DFT results

VAuGa (space group P4/nmm), 197Au Mössbauer spectrum / r2SCAN / gold quadrupole splitting Δ: -1.19 mm/s / EFG V_zz (Au): -11.2 ×10²¹ V/m² / electric field gradient asymmetry η at the gold nucleus: 0.00
orthorhombic La2PdAu (space group Amm2, No. 38), 197Au Mössbauer resonance / r2SCAN / gold quadrupole splitting Δ: 1.63 mm/s / EFG V_zz (Au): 15.3 ×10²¹ V/m² / electric field gradient asymmetry η at the gold nucleus: 0.07
cubic Au3TaTe4 (space group P-43m, No. 215), 197Au Mössbauer resonance / r2SCAN+rVV10 / gold quadrupole splitting Δ: -1.35 mm/s / EFG V_zz (Au): -12.8 ×10²¹ V/m² / electric field gradient asymmetry η at the gold nucleus: 0.00
hexagonal Cu6AuGe2 (space group P-62m, No. 189), 197Au Mössbauer resonance / r2SCAN / gold quadrupole splitting Δ: -0.01 mm/s
NiFeIrO6 (space group P-31c), 193Ir Mössbauer spectrum / r2SCAN / iridium quadrupole splitting Δ: 1.39 mm/s / EFG V_zz (Ir): 9.04 ×10²¹ V/m² / electric field gradient asymmetry η at the iridium nucleus: 0.00
orthorhombic Ta3Mo2Ir (space group Cmmm, No. 65), 193Ir Mössbauer resonance / r2SCAN / iridium quadrupole splitting Δ: 4.12 mm/s / EFG V_zz (Ir): 26.7 ×10²¹ V/m² / electric field gradient asymmetry η at the iridium nucleus: 0.09
monoclinic Y4AuAsTe2 (space group P2/m, No. 10), 197Au Mössbauer resonance / r2SCAN+rVV10 / gold quadrupole splitting Δ: -2.37 mm/s / EFG V_zz (Au): -20.4 ×10²¹ V/m² / electric field gradient asymmetry η at the gold nucleus: 0.76
monoclinic Ba8PdAu2In (space group P2/m, No. 10), 197Au Mössbauer resonance / r2SCAN / gold quadrupole splitting Δ: -0.35 mm/s / EFG V_zz (Au): -2.91 ×10²¹ V/m² / electric field gradient asymmetry η at the gold nucleus: 0.91
La4IrSn2 (space group C2/m), 193Ir Mössbauer spectrum / r2SCAN / iridium quadrupole splitting Δ: 7.17 mm/s / EFG V_zz (Ir): 46.1 ×10²¹ V/m² / electric field gradient asymmetry η at the iridium nucleus: 0.22
hexagonal Hf6IrSb2 (space group P-62m, No. 189), 193Ir Mössbauer resonance / r2SCAN / iridium quadrupole splitting Δ: 6.42 mm/s / EFG V_zz (Ir): 41.6 ×10²¹ V/m² / electric field gradient asymmetry η at the iridium nucleus: 0.00
La3AuN (space group Pnma), 197Au Mössbauer spectrum / r2SCAN+rVV10 / gold quadrupole splitting Δ: 0.81 mm/s / EFG V_zz (Au): 7.61 ×10²¹ V/m² / electric field gradient asymmetry η at the gold nucleus: 0.13
Na2Au2Si (space group C2/c), 197Au Mössbauer spectrum / r2SCAN / gold quadrupole splitting Δ: 3.77 mm/s / EFG V_zz (Au): 35.0 ×10²¹ V/m² / electric field gradient asymmetry η at the gold nucleus: 0.29
Sr2PdAuP2 (space group P-6m2), 197Au Mössbauer spectrum / r2SCAN / gold quadrupole splitting Δ: 5.12 mm/s / EFG V_zz (Au): 48.3 ×10²¹ V/m² / electric field gradient asymmetry η at the gold nucleus: 0.00
hexagonal Mg3IrPd2Sn3 (space group P-62m, No. 189), 193Ir Mössbauer resonance / r2SCAN / iridium quadrupole splitting Δ: 2.40 mm/s / EFG V_zz (Ir): 15.6 ×10²¹ V/m² / electric field gradient asymmetry η at the iridium nucleus: 0.00
tetragonal Zr5Co2Ir (space group I4/mcm, No. 140), 193Ir Mössbauer resonance / r2SCAN / iridium quadrupole splitting Δ: -1.06 mm/s / EFG V_zz (Ir): -6.90 ×10²¹ V/m² / electric field gradient asymmetry η at the iridium nucleus: 0.00
LaRhAu (space group P21/c), 197Au Mössbauer spectrum / r2SCAN / gold quadrupole splitting Δ: 2.78 mm/s / EFG V_zz (Au): 24.3 ×10²¹ V/m² / electric field gradient asymmetry η at the gold nucleus: 0.69